Calculated properties

the (1 0 0) Cd$_3$Zn$_3$S$_4$Se$_2$ surface (C2, monoclinic) (t$_{film}$ = 18.1 Å) was studied in DFT (LDA) (remark: doubtful: it includes the strain energy of another functional's geometry), where its E$_{surf}$ equals 0.49 J/m^2. Within DFT-r2SCAN, Pt$_4$Ag$_2$SeS$_5$ (Cm, monoclinic) (remark: doubtful) is found to have an effective mass of electrons of 0.23 m_e. the Ag-Ni-In compound AgNi$_3$In (C2/m, monoclinic) was studied in DFT (LDA), where its volume equals 13.2 Å^3/atom. Within DFT-r2SCAN, the (0 1 0) facet of cobalt nickel silicide (CoNiSi$_2$) (Pmc2$_1$, orthorhombic) (t$_{film}$ = 11.5 Å) is found to have a computed electronic band gap of 0.00 eV. Within DFT-r2SCAN, the (001) surface of Hf2Sn (I4/mmm) (19.2 Å film) is found to have an E$_{surf}$ of 2.82 J/m^2. A P$_{\mathrm{As}}$ center in Ag$_2$AlAsS$_4$ (P1, triclinic) (substitution level 1/4) was studied in DFT-HSE06 (remark: doubtful: it includes the strain energy of another functional's geometry), where its energy of substitution equals -0.01 eV. A neutral In vacancy (site 3 of 3) in In6N5As (P31m) (36-atom cell, from the pure elements) was studied in DFT-r2SCAN, where its E$_f$ equals 3.88 eV. iron rhodium arsenide (FeRhAs$_2$) (Pmn2$_1$, orthorhombic) was studied in DFT-r2SCAN, where its volume equals 14.4 Å^3/atom. Within DFT (LDA), the (1 1 0) facet of lead tin selenide (Pb$_3$SnSe$_4$) (P4/mmm, tetragonal) (t$_{film}$ = 15.1 Å) is found to have an ionization energy of 4.50 eV. Within HSE12, the (10$\bar{1}$0) facet of Sr-Zn-Bi compound Sr$_6$ZnBi$_2$ (P$\bar{6}$2m, hexagonal) (t$_{film}$ = 22.9 Å) (remark: doubtful: it includes the strain energy of another functional's geometry) is found to have an E$_{surf}$ of 0.38 J/m^2. A neutral Hg-on-Cd antisite (site 4 of 4) in MgCd4Hg3S8 (P3m1) (48-atom cell, from the pure elements) was studied in DFT (LDA) (remark: doubtful: it includes the strain energy of another functional's geometry), where its E$_f$ equals 0.86 eV. Within DFT-PBEsol, the (10$\bar{1}$0) facet of Ti-V compound Ti$_5$V$_7$ (P$\bar{3}$m1, trigonal) (t$_{film}$ = 8.6 Å) is found to have an E$_{surf}$ of 2.13 J/m^2. A V$_{\mathrm{B}}^{×}$ center in zirconium cobalt boride (Zr$_2$Co$_6$B) (Fm$\bar{3}$m, cubic) (36-site supercell, all Δμ = 0 relative to the elemental phases) was studied in PET-OMat-S (machine-learned potential), where its E$_f$ equals 2.25 eV. A neutral Si-on-Ge antisite in CaAg2GeSi (I4mm) (25-atom cell) was studied in r2SCAN-L, where its electronic density of states near the Fermi level (within about 0.4 eV) equals 0.315 states/eV per atom. Within MACE-MPA-0 (machine-learned potential), Ag2SiSeTe2 (Cmc21) is found to have a VRH shear modulus G of 11.14 GPa, an E$_{Hill}$ of 30.34 GPa, an isotropic Poisson ratio (VRH) of 0.362, a longitudinal sound speed in the polycrystalline material of 3.084 km s⁻¹, a polycrystalline transverse sound velocity of 1.435 km s⁻¹ and a Θ$_D$ (elastic) of 155.6 K. A two-dimensional crystal of hafnium tin selenide (Hf$_2$SnSe$_6$) (P$\bar{3}$1m, trigonal) (4-layer) was studied in HSE06+D3, where its computed electronic band gap equals 0.76 eV.